Computed values

freestanding nanosheet of polar Pmn2_1-phase HfO<sub>2</sub> with (011) faces and 2 cation layers, surfaces labeled by the direction of P in the as-cut film, nothing adsorbed, axes of the 3.4 × 5.1 × 3.8 Å cell; PBEsol on r2SCAN+rVV10 geometries (remark: not checked against measurements; the film left that phase as it relaxed, and what it became depends on the search); slab energy in excess of the bulk crystal divided by the total area of both surfaces: 1.034 J/m²; relative energy with the bulk monoclinic (P21/c) phase set to zero: 815.9 meV per cation; vacuum level on the side the polarization points toward minus that on the opposite side: 0.00 eV
free-standing (100) slab of tetragonal (P42/nmc) Hf<sub>0.5</sub>Zr<sub>0.5</sub>O<sub>2</sub> with 8 cation layers, indexed on a 3.6 × 3.6 × 5.2 Å cell, Hf and Zr in alternate planes, in-plane lattice relaxed, with areas as cut, bare; one-shot HSE06 on r2SCAN+rVV10 orbitals and geometries (remark: not checked against measurements; the film left that phase as it relaxed, and what it became depends on the search); slab energy in excess of the bulk crystal divided by the total area of both surfaces: 0.722 J/m²; relative energy with the bulk monoclinic (P21/c) phase set to zero: 334.4 meV per cation